Computed values

compound  space group  case  theory  remark  nearest-neighbor B-S distance (charge state +1) [Å]  off-centre displacement of the B atom at charge +1 [Å]  nearest-neighbor B-Ge distance (charge state -1) [Å]  off-centre displacement of the B atom at charge -1 [Å]  nearest-neighbor B-Ge distance (charge state -3) [Å]  off-centre displacement of the B atom at charge -3 [Å]
Ge4SeS3  P-1  boron-for-selenium substitution (BSe), chemically ordered alloy  r2SCAN+rVV10  this charge state isn't settled  1.83  2.15  2.03  0.35  2.10  0.20